When α-sodium aluminate is calculated with hybrid DFT (HSE06), the theoretical minimum vertical gap between the valence and conduction bands is 6.86 eV.